DFT results

When GeSiC (space group I-4m2) is calculated with GFN1-xTB (tight binding), the volume per atom is 15.0 Å^3/atom.
When SnPbGe4Si10 (space group Amm2) (+1.5% biaxial strain in the (010) plane) is calculated with r2SCAN, the longest Pb bond length in the first coordination shell is 2.642 Å and the ε_⊥ (normal to the (010) plane) is -0.640 %.
We ran LDA on CdSb₂ (space group P-3m1) and found that its density of electronic states g(E) within roughly 0.2 eV on either side of the Fermi level is 0.419 states/eV per atom and its average Fermi velocity is 8.368 10⁵ m/s.
We ran PBEsol+DMFT on L12 Ru₃Nb (space group Pm-3m) and found that its maximum long-time d-shell magnetic moment in the paramagnetic phase is 0.159 μB, its maximum instantaneous local moment of a d shell is 1.701 μB and its quasiparticle mass enhancement factor m*/m_b is 1.204.